Simulation summary

1. Ru(CO)4 adsorbed on Ru/Si-terminated CsCl-type RuSi(110) precovered with 10.3 H per nm², lateral cell area: 0.97 nm²: rev-vdW-DF2 (remark: the layer rearranges into a higher form than its reference, and a lower one may exist; it may split as it lands) shortest interfacial Ru–Si bond, adsorbate Ru to surface Si 2.41 angstrom, shortest bond between an Ru atom of the adsorbate and an Ru atom of the surface 2.90 angstrom, shortest interfacial C–Ru bond, adsorbate C to surface Ru 2.10 angstrom, d_max(Ru-C) within the adsorbate 2.12 angstrom, d_max(C-O) within the adsorbate 1.17 angstrom